Simulation summary

According to HSE, MgZrPd₂ [Fm3̄m, #225] has a computed bandgap energy of 0.00 eV.